With PBEsol ΔSCF on r²SCAN+rVV10 geometries, we obtain for a C atom (bonded to H and 2 C, and to Si of the surface) of intact adsorbed MgCp2 on bare NiSi(010), in the setting Pnma, whose b is the shortest axis (coverage 0.89 per nm²) (remark: its lab check passed, but had no case like this; the thin slab distorts; the surface is metastable, as it has a lower form; partly dissociated, with a bond stretched by over 18%; at best metastable, as a reacted form is lower) a core-level C 1s binding energy (from the Fermi level, calibrated to one measured line) of 284.45 eV. Calculations on a C atom (bonded to H and 2 N, and to Mo of the surface) of intact adsorbed imidazole on uncovered (110) face of molybdenum (coverage 0.89 per nm²) with r²SCAN ΔSCF on r²SCAN+rVV10 geometries (remark: its lab check passed, but had no case like this) yield a core-level C 1s binding energy (from the Fermi level, calibrated to one measured line) of 285.16 eV. Calculations on a C atom (in C2H5; bonded to 2 H and C, and to Ga of the surface) of reacted AlEt3 (split into C4H10Al (on O) and C2H5 (on Ga)) on am-InGaZnO4 with a surface OH concentration of 6.9 per nm² (coverage 0.86 per nm²) with r²SCAN ΔSCF on r²SCAN+rVV10 geometries (remark: its lab check passed, but had no case like this; one small patch, and a learned potential made the glass; the surface is metastable, as it has a lower form; other products may be lower) yield a core-level C 1s binding energy (from the vacuum level of the adsorbate-free surface, calibrated to one measured line) of 288.85 eV. Calculations on a C atom (bonded to N and 3 C; one of 2 alike) of gaseous bis(tert-butylimido)bis(dimethylamido)tungsten (W(NtBu)2(NMe2)2) (isolated molecule) with r²SCAN ΔSCF on r²SCAN+rVV10 geometries (remark: its lab check passed, but lacked some of these elements) yield a core-level C 1s binding energy (from the vacuum level, calibrated to one measured line) of 290.98 eV, a core-level C 1s binding-energy shift (relative to C bonded to 4 H in gaseous CH4) of 0.14 eV, an initial-state part of the C 1s shift (relative to C bonded to 4 H in gaseous CH4) of 1.67 eV and a final-state (screening) part of the C 1s shift (relative to C bonded to 4 H in gaseous CH4) of -1.53 eV. With PBEsol ΔSCF on r²SCAN+rVV10 geometries, we obtain for a C atom (in C3H9Si; bonded to 3 H and Si; one of 3 alike) of the adsorbed product of the step SiMe3(NMe2) → SiMe3* + NMe2* on pristine InP (110) facet (coverage 0.68 per nm²) (remark: its lab check passed, but had no case like this; the product may have lower forms) a core-level C 1s binding energy (from the vacuum level of the adsorbate-free surface, calibrated to one measured line) of 288.87 eV. With r²SCAN ΔSCF on r²SCAN+rVV10 geometries, we obtain for a C atom (bonded to O and 2 C, and to Si of the surface) of intact adsorbed hexafluoroacetylacetone (enol) on adsorbate-free Si(100) with buckled Si-Si dimers in a p(2×2) arrangement (coverage 0.85 per nm²) (remark: its lab check passed, but had no case like this) a core-level C 1s binding energy (from the vacuum level of the adsorbate-free surface, calibrated to one measured line) of 291.46 eV. Calculations on a C atom (bonded to H and 2 C; C-C 1.38 to 1.43 Å; one of 4 alike) of intact adsorbed MgCp2 on am-Al2O3 with a surface OH concentration of 7.2 per nm² (coverage 0.90 per nm²) with r²SCAN ΔSCF on r²SCAN+rVV10 geometries (remark: its lab check passed, but had no case like this; one small patch, and a learned potential made the glass; the surface is metastable, as it has a lower form; partly dissociated, with a bond stretched by over 18%; a bond of the surface opens) yield a core-level C 1s binding energy (from the vacuum level of the adsorbate-free surface, calibrated to one measured line) of 288.35 eV. With r²SCAN ΔSCF on r²SCAN+rVV10 geometries, we obtain for a C atom (bonded to H and 2 C, and to Ru of the surface; C-C 1.42 to 1.46 Å, C-surface Ru 2.36 Å) of intact adsorbed thiophene on Ru(0001)-p(2×2)-O (θ = 1/4, hcp sites) (coverage 0.99 per nm²) (remark: its lab check passed, but had no case like this; partly dissociated, with a bond stretched by over 18%; a bond of the surface opens) a core-level C 1s binding energy (from the Fermi level, calibrated to one measured line) of 284.43 eV.